First-principles data

SevenNet-0 (machine-learned potential) predicts that WO3 (tungstic oxide) (Pm-3m, No. 221) (biaxially strained by +1.5% in the (110) plane) (remark: without LO-TO splitting) has a highest phonon wavenumber at q = 0 (without LO–TO splitting) of 595 1/cm.
PBEsol gives CsK3Se6 (Cm, No. 8) a mass density of 3.878 g cm⁻³, an avg. NN distance r_NN of 2.785 angstrom, a cell length a of 10.64 angstrom, a cell parameter along the b axis of 7.623 angstrom, a c-axis length of 7.645 angstrom and a β angle of the conventional unit cell of 91.63 °.
LDA predicts that HgZnAsBr (R3m, No. 160) (in the unit cell of CdZnAsBr) has a N(E) within ~0.2 eV of E_F of 0.141 states/eV per atom.
PBE predicts that Ge9Si5 (R3m, No. 160) (biaxially strained by +1.6% in the (0001) plane) has a strain energy of 6.079 meV per atom and an average in-plane stress (tensile positive) of 2.606 GPa.